[HSE06-D3(BJ)//r2SCAN+rVV10] clean Si(001)-(2×1) with a top layer of Sb, neutral S atom on Si's site, periodic surface cell, 2.36 nm² (remark: r2SCAN+rVV10 missed its lab check; may include the trapping of the dopant's carrier): E_seg, 9th → 4th layer, under a dimer row (negative if favorable) = -0.03 eV, segregation energy from the ninth to the sixth atomic layer, negative if favourable = -0.04 eV